DFT results

formula, system, theory, remark, mass-weighted displacement ΔQ between charge states +2 and +1 [amu^½ Å], largest atomic displacement between the +2 and +1 charge states [angstrom]
sapphire (Al₂O₃), "C-on-O substitution, spin-polarized, total moment 0 μB at charge state +2 and 1 μB at charge state +1", r2SCAN, it has rearranged away from the named sites; one charge is never the lowest (negative U), 3.34, 0.55